When tungsten replacing aluminum in scandium trialuminide (Al₃Sc) (space group No. 221) is calculated with optB86b-vdW on r²SCAN geometries (remark: not checked against measurements), the solution energy (against bulk W and bulk Al) is 1.33 eV.

We ran DD-PBE0 on r²SCAN geometries on a single Zn interstitial in amorphous SiOₓ, x = 1.5 (defect charge +1, E_F at mid-gap, mean over cells (lowest-energy site in each)) (remark: not checked against measurements; the glass is a bond-switching model) and found that its solution energy (against a free Zn atom) is 1.50 eV.

When one Ar atom in Nb₂O₅ glass (most favorable site in one cell, center to nearest glass atom 2.98 Å before insertion, shortest contact after insertion 3.15 Å for Ar–O) is calculated with r²SCAN on r²SCAN+rVV10 geometries (remark: not checked against measurements; a learned potential made the glass; bonds of the glass change), the solution energy (from the free gas, negative if bound) is -0.04 eV.

We ran PBEsol on r²SCAN geometries on interstitial molybdenum in ditungsten carbide (W₂C) (space group No. 162) (remark: not checked against measurements) and found that its solution energy (against bulk Mo) is 5.82 eV.

When one triplet O2 molecule in low-k organosilicate glass (SiCOH) with a 2:3 CH3:Si ratio (Si₂₇C₁₈O₄₅H₅₄ supercell) (most favorable site in one cell, center to nearest glass atom 2.62 Å before insertion, shortest contact after insertion 2.61 Å for O–H) is calculated with r²SCAN+rVV10 (remark: not checked against measurements; the glass is a bond-switching model; the search can miss sites where the gas takes an electron or reacts), the solution energy (from the free gas, negative if bound) is -0.22 eV and the zero-point correction to the solution energy is 0.02 eV.

When Ga on Al's site in NiAl (space group Pm-3m) is calculated with RPBE on r²SCAN geometries (remark: not checked against measurements), the solution energy (against bulk Ga and bulk Al) is 0.60 eV.

When an extra Mo atom in organosilicate glass (SiCOH) with two methyl groups to three Si (charge +2, Fermi level at mid-gap, mean over cells' lowest sites) is calculated with HSE06 on r²SCAN geometries (remark: not checked against measurements; the glass is a bond-switching model), the solution energy (against a free Mo atom) is -0.27 eV.

We ran DFT (r2SCAN) on interstitial F in CuAl2 (space group I4/mcm) (most stable site, F next to 2 Al, F taken from F2 gas) (remark: not checked against measurements) and found that its solution energy (without zero-point energy) is -3.17 eV and its solution energy (with zero-point energy) is -3.14 eV.

We ran r²SCAN+rVV10 on one CH4 molecule in Si₂₈B₂₄N₅₄C₈H₁₀ model of amorphous SiBCN with 8 at.% hydrogen (most favorable site in one cell, center to nearest glass atom 3.06 Å before insertion, shortest contact after insertion 2.61 Å for H–B) (remark: not checked against measurements; the glass is a bond-switching model; bonds of the glass change; for the intact gas, which may also react with the glass; counted from a lower form of the glass) and found that its solution energy (from the free gas, negative if bound) is -0.34 eV and its zero-point correction to the solution energy is 0.06 eV.

We ran r²SCAN+rVV10 on rescaled r²SCAN geometries on interstitial carbon in titanium trialuminide (TiAl₃) (space group No. 139) (C at the most stable site, with 4 Al and 2 Ti neighbors, relative to diamond) (remark: not checked against measurements) and found that its solution energy (without zero-point energy) is 0.37 eV.

We ran optB86b-vdW on r²SCAN geometries on interstitial copper in iridium oxide (IrO₂) (space group No. 136) (remark: not checked against measurements; a structure wasn't relaxed in its final electronic state) and found that its solution energy (against bulk Cu) is 2.99 eV.

When ruthenium replacing titanium in titanium carbide (TiC) (space group No. 225) (rich limits from the elemental reference phases or the onset of spontaneous vacancy formation, neglecting secondary compound phases) is calculated with DFT (r2SCAN) (remark: not checked against measurements), the solution energy (Ti-rich, Ru from bulk Ru) is 2.08 eV and the solution energy (C-rich, Ru from bulk Ru) is 1.28 eV.

When one H2 molecule in a-C:H with 36 at.% H (modeled as C₉₆H₅₄) (guest in the most stable position of one cell, its centre 2.58 Å from the nearest atom of the empty glass, nearest guest–host pair H–H at 2.43 Å) is calculated with r²SCAN on r²SCAN+rVV10 geometries (remark: not checked against measurements; the glass is a bond-switching model), the solution energy (from the free gas, negative if bound) is -0.05 eV.

When one H2 molecule in H-free amorphous silicon oxycarbide with 9 at.% C (Si₄₂C₁₀O₆₄ model) (most favorable site in one cell, center to nearest glass atom 2.92 Å before insertion, shortest contact after insertion 2.63 Å for H–O) is calculated with rev-vdW-DF2 on r²SCAN+rVV10 geometries (remark: not checked against measurements; the glass is a bond-switching model), the solution energy (from the free gas, negative if bound) is -0.13 eV.

When an extra Cu atom in borosilicate glass with four B to 15 Si (defect charge +2, E_F at mid-gap, mean over cells (lowest-energy site in each)) is calculated with r²SCAN+rVV10 on r²SCAN geometries (remark: not checked against measurements; the glass is a bond-switching model), the solution energy (against bulk Cu) is 5.11 eV and the solution energy (against a free Cu atom) is 0.98 eV.

When an extra Mo atom in H-free amorphous silicon oxycarbide with 9% C (q = 0, average of the lowest-energy sites of the cells) is calculated with PBEsol on r²SCAN geometries (remark: not checked against measurements; the glass is a bond-switching model), the solution energy (against bulk Mo) is 4.51 eV and the solution energy (against a free Mo atom) is -2.61 eV.